Calculated properties

The neutral Cu_i defect in orthorhombic ScCuOTe (Pmm2) (32-site supercell) was studied in PBE, where its calculated HOMO-LUMO gap equals 0.000 eV. Within LDA, the Pb_Au defect in hexagonal Ba2AgAuBi2 (P-6m2) (substitution level 1/4) is found to have a calculated HOMO-LUMO gap of 0.000 eV. Se substituting for P in a sheet of Zn2PBr (25% Se) was studied in r2SCAN, where its calculated HOMO-LUMO gap equals 0.000 eV. The As_Ge defect (site 3 of 7) in trigonal Ge7Si9 (P3m1) (4.76% As substitution) was studied in r2SCAN, where its calculated HOMO-LUMO gap equals 0.000 eV. Within PBE, the neutral V_Si defect (site 8 of 9) in monoclinic SnSi9 (Cm) (30-site supercell) (remark: doubtful: the moment doesn't fit the electron count, so bands are partly filled on this k-mesh) is found to have a calculated HOMO-LUMO gap of 0.000 eV. Within r2SCAN, the Bi_Mo defect (site 1 of 4) in orthorhombic Mo2SeTe3 (Pmm2) (25% Bi substitution) is found to have a calculated HOMO-LUMO gap of 0.000 eV. A neutral Si vacancy (site 3 of 5) in Ge3Si5 (P3m1) (32-atom cell) was studied in PBEsol, where its calculated HOMO-LUMO gap equals 0.000 eV. The N_C defect (site 2 of 3) in 6H-silicon carbide (P63mc) (4.17% N substitution) was studied in PBE+D3(BJ), where its calculated HOMO-LUMO gap equals 0.000 eV. Zr substituting for Nb in NbP (I41md) (1 in 18) was studied in PBE, where its calculated HOMO-LUMO gap equals 0.000 eV. Within revPBE, hexagonal Ga3Nb3N8 (P-6) (remark: doubtful) is found to have a calculated HOMO-LUMO gap of 0.647 eV. MnNiZn2Te4 (Pmm2) (under +2% of biaxial strain in the (001) plane ({001} on the underlying tetragonal axes)) was studied in r2SCANh (remark: doubtful), where its calculated HOMO-LUMO gap equals 0.000 eV and its maximum local spin moment equals 4.401 μ_B. Within r2SCAN, the C_N defect (next to 3 Sn and 1 Zn) in rhombohedral zinc tin nitride (R3m) (substitution level 1/14) is found to have a calculated HOMO-LUMO gap of 0.000 eV. Within PBEsol, the neutral V_Nb defect (site 1 of 3) in triclinic TaNb3P4 (P1) (24-site supercell) is found to have a calculated HOMO-LUMO gap of 0.000 eV. Within HSEsol, the Ce_Y defect in rhombohedral YIn2AlO6 (R3) (14.3% Ce substitution) (remark: doubtful: the step to a band edge, which was taken from another method's bands, may not hold here) is found to have a calculated HOMO-LUMO gap of 0.149 eV. Within r2SCAN+D4, the neutral V_In defect (site 1 of 4) in monoclinic In4AlSb5 (Cm) (30-site supercell) (remark: doubtful: the moment doesn't fit the electron count, so bands are partly filled on this k-mesh) is found to have a calculated HOMO-LUMO gap of 0.000 eV. Within PBE, Zn substituting for Al in ScAlIn2O6 (R3) (1 in 4) is found to have a calculated HOMO-LUMO gap of 0.000 eV.